Simulation summary

DFT (r2SCAN) predicts that a substitutional Mg impurity at the Ga site in zincblende gallium arsenide (F-43m) (charge state -1) has a distance of the magnesium atom from its nominal lattice position of 0.00 Å.

DFT (r2SCAN) predicts that a substitutional Mg impurity at the In site in ZB indium arsenide (charge state -1) has a distance of the magnesium atom from its nominal lattice position of 0.01 Å.